Simulation summary

Ag2OsCl6 in R-3, no. 148 by r2SCAN+rVV10 -> in-plane (ab) electron effective mass 3.6 m0, conduction-band effective mass along c 1.6 m0
ScCoNiSn in F-43m, no. 216 by r2SCAN -> formation energy -0.47 eV/atom